Computed values

LaY2BiTe2 [C2/m]
functional: r²SCAN
volume: 31.8 Å³/atom

CaYAgIn [F-43m], neutral Y-on-Ca antisite, 32-atom cell, from the pure elements
functional: SCAN+rVV10
remark: doubtful: it includes the strain energy of another functional's geometry
formation energy: -0.31 eV

B20 PtAl
functional: r²SCAN
bulk modulus: 204 GPa

Ca2Bi2O7 [Imma], Ti-on-Bi substitution (TiBi) (site 2 of 2), 1 out of 8
functional: PBEsol
net spin moment of the cell: 1 μB
largest spin moment on one atom: 0.128 μB

Na2Li2HfO4 [C2/m]
functional: evGW0@PBEsol
computed widest gap near the Fermi level: 5.359 eV
computed gap between filled and empty levels: 5.359 eV

ordered Hf0.5Zr0.5Zn2 [F-43m], neutral vacant Zr site (VZr), 24-atom supercell, referenced to the pure elements
functional: PBEsol
formation energy: 1.92 eV

Sc3Cu2Zn [P-3m1], neutral vacant Zn site (VZn), 36-atom supercell, referenced to the pure elements
functional: PBEsol
formation energy: 1.37 eV

In8GaSn6 [R-3]
functional: PET-OMAD-S (machine-learned potential)
shear modulus (Hill average): 5.58 GPa
Young's modulus (Hill average): 16.06 GPa
elastic constant C11: 49.42 GPa
elastic constant C12: 37.71 GPa
elastic constant C13: 41.24 GPa
elastic constant C33: 57.53 GPa

Fe3Co5Pt [Imm2]
functional: PBEsol+DMFT
largest lasting moment of a d shell in the paramagnet: 1.789 μB
largest instantaneous moment of a d shell: 2.388 μB
mass enhancement of the quasiparticles: 2.956

LaIrAl2 [R3m], In-on-Al substitution (InAl) (site 2 of 2), 1 out of 16
functional: WC
density of states within about 0.4 eV of the Fermi level: 0.699 states/eV per atom

TlPS3 [Immm], (110) surface, 15.4 Å film
functional: optB88-vdW
remark: doubtful: it includes the strain energy of another functional's geometry
surface energy: 0.20 J/m2

FeCo5Ga6 [Immm], (001) surface plane, thickness t = 6.0 Å
functional: HSE06
computed band gap: 0.00 eV